Calculated properties

With r2SCAN+rVV10, we obtain for Ca3Cl8K2 (C2/m, No. 12) a mean Bader basin volume (K) of 21.4 Å³, a mean Bader basin volume (Ca) of 13.1 Å³ and a mean Bader basin volume (Cl) of 36.1 Å³.

Calculations on Li2CaMnI6 (R3) with r2SCAN+U+rVV10 yield a mean Bader basin volume (Li) of 4.2 Å³, a mean Bader basin volume (Ca) of 14.5 Å³, a mean Bader basin volume (Mn) of 13.8 Å³ and a mean Bader basin volume (I) of 48.5 Å³.

Calculations on La2YBi3 (P-3m1) with r2SCAN+rVV10 yield a mean Bader basin volume (La) of 24.9 Å³, a mean Bader basin volume (Y) of 18.0 Å³ and a mean Bader basin volume (Bi) of 46.6 Å³.

Calculations on AlPd2Zr (P63/mmc, No. 194) with r2SCAN yield a mean Bader basin volume (Pd) of 22.8 Å³, a mean Bader basin volume (Zr) of 14.1 Å³ and a mean Bader basin volume (Al) of 8.6 Å³.